Calculated properties

- cubic Al1 Pt1 (No. 198), free-standing 0.73 nm thick (100) film, 6 atomic planes, Al/Pt-terminated top and bottom, each cut 0.92 Å above the next Al/Pt plane, 300 K, J ∥ higher-σ in-plane <100> axis: PBEsol on rescaled r²SCAN geometries (remark: not checked against measurements) ballistic Landauer conductance per width 4.60 G₀/nm, area-normalized ballistic conductance 0.489 ×10¹⁵ S/m², per-area ballistic conductance ratio (G/A)/(G/A)_bulk 2.34, conductivity normalised by its bulk value at the same constant τ 2.10
- α-Si₃N₄ (No. 159), Auᵢ center: DD-RSH-CAM dNN(Au–N) at q = +1 2.24 Å, dNN(Au–N) at q = 0 2.41 Å, dNN(Au–N) at q = -1 2.63 Å, dNN(Au–Si) at q = -3 2.48 Å, dNN(Au–Si) at q = -5 2.53 Å
- TiN(001)/m-ZrO₂(010)/TiN(001) (+5.5 O/nm²), Zr atom (bonded to 6 O at 2.00 to 2.46 Å and 1 Cl at 2.47 Å; bonded to the added Cl; 3.4 Å into the monoclinic ZrO2(010) from the electrode's outer plane) at Cl on O's site (2.1 Å into the monoclinic ZrO2(010) from the electrode's outer plane) in a stack: PBEsol ΔSCF on r²SCAN geometries (remark: atoms' shifts narrowly missed their lab check; one small model of the interface; a final state screened by an electron from the metal, up to 1 eV under the poorly screened one; the shift's zero is unsure by a few tenths of an eV) Zr 3d XPS chemical shift relative to the average binding energy 3–5.5 Å from the metal electrode in defect-free monoclinic ZrO₂(010) -0.07 eV, Zr 3d binding-energy shift excluding final-state screening, referenced to the average 3 to 5.5 Å from the metal in monoclinic ZrO₂(010) without the defect 0.17 eV, final-state (screening) component of the Zr 3d binding-energy shift with respect to the mean peak position 3–5.5 Å from the metal in monoclinic ZrO₂(010) without the defect -0.24 eV
- amorphous InGaZnO₄ with a low mass density of 5.24 g cm⁻³, nearest metal to an H on metal at an O vacancy holding two H (charge 0): HSE06 on r²SCAN geometries (remark: such values missed their lab check; a learned potential made the glass; some sites include a lasting rearrangement of the glass) gallium-71 quadrupolar coupling magnitude C_Q averaged across 8 sites where the atom is gallium 18.1 MHz, absolute ⁷¹Ga C_Q (lowest of 8 sites where that metal is Ga) 12.7 MHz, upper end of the range of unsigned ⁷¹Ga quadrupole couplings C_Q at 8 such gallium sites 27.2 MHz, 1σ variability of the ⁷¹Ga QCC magnitude (C_Q) among 8 Ga sites 5.3 MHz
- reaction Al(C₂H₅)₃Cl* + TaCl₄* → Al(C₂H₅)₂Cl* + Ta(C₂H₅)Cl₄* on the Al-terminated Al₃Ta(110) surface: RPBE//rev-vdW-DF2 (remark: the program warned about an electronic state; the surface itself rearranges) ΔE‡ from the separately adsorbed reactants 1.96 eV
- surface reaction AlCl* ⟶ Al* + Cl* on the Al/Rh-terminated RhAl(110) slab: r²SCAN+rVV10//rev-vdW-DF2 (remark: the same calculation in rev-vdW-DF2 missed its lab check) activation energy from the adsorbed reactant 1.05 eV, energy of the activated complex relative to the reactant in the gas phase -2.51 eV
- Ga1 N1, Cd_Ga center, q = -1, defect density 1×10²⁰ cm⁻³, without phonon-carrier scattering: HSE06 (partly with r²SCAN force constants) + T-matrix and Boltzmann transport (remark: the same calculation in r2SCAN missed its lab check on dopants that give free carriers) mode-averaged phonon scattering rate at 1 THz due solely to defect-induced mass disorder 0.017 ns⁻¹, mode-averaged phonon scattering rate at 1.5 THz due solely to defect-induced mass disorder 0.096 ns⁻¹, mode-averaged phonon scattering rate at 2 THz due solely to defect-induced mass disorder 0.35 ns⁻¹, mode-averaged phonon scattering rate at 3 THz due solely to defect-induced mass disorder 3.1 ns⁻¹, mode-averaged phonon scattering rate at 4 THz due solely to defect-induced mass disorder 26 ns⁻¹, mode-averaged phonon scattering rate at 6 THz due solely to defect-induced mass disorder 19 ns⁻¹
- reaction 2 NiCp2(g) + SiCl4(g) + 4 H2(g) → Ni2Si(s) + 4 CpH(g) + 4 HCl(g): RPBE//rev-vdW-DF2 (remark: this method missed its lab check, putting depositions too far uphill) reaction energy without zero-point or thermal corrections -0.71 eV, reaction free energy at 200 °C with each gas at 1 bar -1.48 eV, reaction free energy at 300 °C with each gas at 1 bar -1.70 eV, reaction free energy at 400 °C with each gas at 1 bar -1.90 eV
- amorphous In-Ga-Zn-O (In:Ga:Zn = 5:1:6), 15 O atoms (those within 4 Å of the defect) at an O vacancy holding one H (charge -1; as H on metal; the missing O was bonded to 3 In; nearest metals In at 1.9 Å, In at 2.2 Å, In at 2.4 Å, In at 2.5 Å and Ga at 3.6 Å): r2SCAN (remark: not checked against measurements; a learned potential made the glass; it may ionize in a larger cell; metals trap two of the electrons, and in HSE06 such forms are almost never as stable as charge +1; includes a lasting rearrangement of the glass; without the cell's charged background, about 0.2 eV higher per unit of positive charge) mean initial-state ΔEB(O 1s) relative to the same atoms with no defect 0.02 eV
- Cl substituting for Si at the (103)[010] symmetric tilt grain boundary in C11b MoSi2, one solute atom per 0.99 nm²: RPBE (remark: not checked against measurements) Rice-Wang strengthening energy per solute atom (positive = strengthening, negative = embrittling), solute left at its as-cleaved site -3.46 eV
- gaseous GaCl3(C2H4)⁺, doublet, in loosely held pieces, cation of: trichloro(ethylene)gallium: ωB97X-D3(BJ) (remark: DFT may falsely share the charge between the ion's pieces) q_Hirshfeld(Ga) 0.60 e, least positive chlorine partial atomic charge (Hirshfeld) -0.10 e, highest Hirshfeld charge on any Cl atom 0.04 e, Hirshfeld spin on Ga 0.01, lowest Hirshfeld spin population on a single Cl atom 0.00, highest chlorine atomic spin population (Hirshfeld) 0.25
- B in an interstitial site at the commensurate NiAl(110)/low-quartz SiO₂(0001) interface with O termination on the SiO₂ side, most stable interstitial site, one solute atom per 1.74 nm², matched at 15:8 surface cells, rotated by 30°, SiO₂ strained by 2.9% and 0.8%: r2SCAN (remark: not checked against measurements; an idealized interface, with no sites tried inside the SiO2; the partner has distorted) energy of the segregated solute minus that of the solute at an interstitial site in bulk NiAl -3.26 eV
- alpha-quartz SiO2 (P3221), C on Si's site next to Sn on Si's site, charge 0, C1 symmetry, local vibrational mode: the highest of 5, in a phonon gap: r2SCAN (remark: its lab check passed, but had no case like this; the structure may be metastable in r2SCAN) vibrational frequency in the harmonic approximation 1015 cm⁻¹, harmonic frequency with ¹³C substituted for ¹²C at the defect C atom 1008 cm⁻¹, harmonic frequency with ¹⁸O substituted for ¹⁶O at a nearby O site 1011 cm⁻¹
- t-ZrO₂:Mg (P42/nmc) with 6.25% Mg on the cation sublattice and 3.12% charge-compensating V_O on the O sublattice, epitaxially strained to the (001) plane of the polar phase at 0% biaxial strain, in its own lowest-energy orientation, single Zr₃₀Mg₂O₆₂ SQS: PBEsol (remark: the same calculation in r2SCAN+rVV10 missed its lab check; the tetragonal cell is distorted, and is tetragonal only on average) average clamped static dielectric constant 39.0, out-of-plane static permittivity at fixed strain, fourfold axis in plane 44.5, lowest eigenvalue of the clamped static dielectric tensor 21.8, intermediate principal static κ at fixed strain 44.5, maximum principal value of the clamped static dielectric tensor (constant strain) 50.7
- extra H2O (molecular or dissociated to form two hydroxyls) in amorphous Ga₂O₃, at a site beside a void where it rests at charge 0 as two hydroxyls, with O bonded to Ga at 1.88 Å, Ga at 1.95 Å, and O bonded to Ga at 1.99 Å, Ga at 2.03 Å, Fermi level at the conduction band minimum, against water vapour: HSE06 (relaxed in HSE06) (remark: a learned potential made the glass; not checked against measurements, and a related check on crystals missed; without dispersion; one site in one model; includes a lasting rearrangement of the glass) energy required to form the defect in charge state 0 -0.64 eV
- HNEtMe adsorbed on bare NiSi(010), in the setting Pnma, whose b is the shortest axis, associative (non-dissociative) adsorption at 0.89 nm⁻²: r²SCAN+rVV10 (remark: the thin slab distorts; the surface is metastable, as it has a lower form) sum of the net atomic Bader charges over the adsorbate -0.06 e, Φ(with adsorbate) − Φ(without adsorbate) -1.14 eV
- the gas-phase dissociative ionization e⁻ + FeH2(CO)4 → FeH(CO)4 + H⁺ + 2 e⁻: B2GP-PLYP-D3(BJ)//ωB97X-D3(BJ) (remark: not checked against measurements) thermodynamic energy threshold E_thr at 0 K 16.25 eV
- VO(OH)⁻ formation by electron attachment to gas-phase VO₂(OH) with loss of a neutral oxygen atom: r²SCAN-D4//ωB97X-D3(BJ) (remark: not checked against measurements) thermodynamic energy threshold E_thr at 0 K 4.78 eV
- WBr₂⁻ formation by electron attachment to gas-phase WClBr₂ with loss of a neutral chlorine atom: CCSD(T)//ωB97X-D3(BJ) (remark: not checked against measurements; a ground state's spin is unsure) thermodynamic energy threshold E_thr at 0 K 2.27 eV
- antipolar Pbca HfO₂ (100) slab in vacuum (6 cation layers), Miller indices based on a 10.0 × 5.2 × 5.0 Å unit cell, each surface carrying 2 extra O in peroxide form per 26 Å² cell: r²SCAN+rVV10 (remark: not checked against measurements) mean d(M–O_4c) on the lower-E_vac face 2.17 Å, average Bader charge of 4-fold cation-coordinated oxygen at the lower-vacuum-level surface -1.29 e, mean bond length of peroxide O bound to 2 cations (at the face with the lower vacuum level) 2.32 Å, mean Bader charge of peroxide O bound to 2 cations (at the face with the lower vacuum level) -0.69 e
- tetragonal Si3 W5 (No. 140), jump of one host W atom into a neighboring W vacancy, W(16k) → W(4b) hop, distance 3.02 Å, jump vector (0.08, 0.28, -0.25) in fractional coordinates: RPBE + a wind-force scattering model (remark: the same calculation in r2SCAN missed its lab check; its sign is often wrong in transition metals) wind effective charge–resistivity product K for current along the hop direction (negative if the atom is pushed with the electrons) -104 micro-ohm cm
- the reaction HCHO* → CH2* + O* on Si-terminated Mo5Si3(110): harmonic transition-state theory on rev-vdW-DF2 (remark: this method missed its lab check on barriers) log10(k1/s⁻¹), forward step, T = 200 °C 3.0, log10(k1/s⁻¹), forward step, T = 300 °C 4.8, log10(k1/s⁻¹), forward step, T = 400 °C 6.2, log10 of the reverse reaction rate per site in s⁻¹ at unit coverages and 300 °C -4.7, reactive sticking coefficient at 300 °C (log10) 0.0
- the reaction CH2OH* → HCHO* + H* on Co/Si-terminated CoSi(100): harmonic transition-state theory on RPBE//rev-vdW-DF2 log10(k1/s⁻¹), forward step, T = 200 °C 6.9, log10(k1/s⁻¹), forward step, T = 300 °C 8.0, log10(k1/s⁻¹), forward step, T = 400 °C 8.7, log10 of the reverse reaction rate per site in s⁻¹ at unit coverages and 300 °C 4.8
- Si(100)-(2×1) with the dangling bond of each dimer atom saturated by H, band of the antisymmetric Ru-C stretch of CH bonded to two C and Ru (mixed with the skeletal bend at CH bonded to two C and Ru; one mode per cell) at the reacting site after the step Si-H* + RuCp2 → Si-Ru(C5H5)* + CpH, simulation cell of 1.2 nm²: rev-vdW-DF2 (remark: the product may have lower forms) d_avg of the bonds involved in the stretching mode 2.205 Å
- neutral Na atom interacting with a neutral Kr atom in vacuum, lowest state found, referenced to the free atoms: scalar-relativistic PBE0 (remark: not checked against measurements) pair interaction energy at an interatomic distance of 1.8 Å 4.935 eV, pair interaction energy at an interatomic distance of 2 Å 2.439 eV, pair interaction energy at an interatomic distance of 2.2 Å 1.232 eV, pair interaction energy at an interatomic distance of 2.4 Å 0.648 eV, pair interaction energy at an interatomic distance of 2.6 Å 0.362 eV, pair interaction energy at an interatomic distance of 2.8 Å 0.214 eV
- neutral Ti atom interacting with a neutral Ir atom in vacuum, lowest state found, referenced to the free atoms: scalar-relativistic CCSD(T) (remark: not checked against measurements; lacks spin-orbit coupling, which matters here) pair interaction energy at an interatomic distance of 1 Å 132.4 eV, pair interaction energy at an interatomic distance of 1.1 Å 77.88 eV, pair interaction energy at an interatomic distance of 1.2 Å 44.55 eV, pair interaction energy at an interatomic distance of 1.3 Å 23.91 eV, pair interaction energy at an interatomic distance of 1.4 Å 11.26 eV, pair interaction energy at an interatomic distance of 1.5 Å 3.687 eV
- the gas-phase reaction WF6 + cyclo[CH2SiH2CH2SiH2] → W(CH2SiH2CH2SiH2F)F5, second reactant: a molecular model of a carbosilane ring of two Si; surface modeled: a low-k organosilicate: transition-state theory with Eckart tunneling on PBE0-D3(BJ)//ωB97X-D3(BJ) (remark: not checked against measurements) log10 of the bimolecular rate constant in cm³/(molecule·s) at 100 °C (high-pressure limit) -36.1, log10 of the bimolecular rate constant in cm³/(molecule·s) at 200 °C (high-pressure limit) -31.6, log10 of the bimolecular rate constant in cm³/(molecule·s) at 300 °C (high-pressure limit) -28.7, log10 of the bimolecular rate constant in cm³/(molecule·s) at 400 °C (high-pressure limit) -26.6
- antipolar Pbca phase of Hf₀.₅Zr₀.₅O₂ with Sb substituted on 18.8% of the cation sites and 4.69% of the O sites vacant for charge compensation, σ = 0, single SQS configuration, Hf₁₃Zr₁₃Sb₆O₆₁: HSE06 on r²SCAN+rVV10 geometries (remark: not checked against measurements; the antipolar phase is strongly distorted) HOMO offset relative to the polar orthorhombic Pca2_1 phase, with levels aligned at the anions 0.37 eV, lowest unoccupied level relative to that of the polar Pca21 phase, aligned at the anions -0.12 eV
- a Si dangling bond (backed by two Si and one Ge) with added H near the interface of HfO2/SiO2 on Si0.5Ge0.5(001) strained to Si, 0.6 Å into the Si0.5Ge0.5 from interface 4, the lower (001) face of Si0.5Ge0.5 against SiO2: HSE06 (remark: one site in one model; shallow levels aren't counted; a lower structure may be missing) equilibrium defect charge state across the full band gap of Si₀.₅Ge₀.₅ 0.00 e
- non-crystalline In-Ga oxide of metal composition In:Ga = 1:5, Ga atom (with a share of the trapped electrons; neighbours O at 1.91, 1.92 and 1.96 Å; nearest metal Ga at 2.57 Å; 1.44 Å from the defect) at an O vacancy (charge 0; the missing O was bonded to 3 Ga; nearest metals Ga at 1.4 Å, Ga at 1.5 Å, Ga at 2.3 Å, Ga at 2.7 Å and Ga at 3.4 Å): LAK ΔSCF on r²SCAN geometries (remark: not checked against measurements; a learned potential made the glass; includes a lasting rearrangement of the glass) Ga 2p XPS binding energy shift vs. the mean over Ga atoms in the defect-free film 0.01 eV
- Hf grown pseudomorphically on monolayer WSe₂: r²SCAN+rVV10 in-plane biaxial strain relative to the film's own bulk hcp (0001) (positive = tensile) 3.6 %
- CpH adsorbed on Mo(321): detailed balance with unit sticking on rev-vdW-DF2 (remark: this method missed its lab check on binding energies) log10 of the desorption rate constant in s⁻¹ at 200 °C -10.0, log10 of the desorption rate constant in s⁻¹ at 300 °C -5.2, log10 of the desorption rate constant in s⁻¹ at 400 °C -1.8